Computed values

K2UNp2Te6 (space group C2/m); r2SCAN+rVV10; calculated band gap: 0.00 eV
NbCoIrAl (space group F-43m); r2SCAN; sizes of spin moments (with spin-orbit coupling, Co): 1.73 μB; sizes of spin moments (with spin-orbit coupling, Ir): 0.19 μB; net spin moment (with spin-orbit coupling): 1.99 μB per formula unit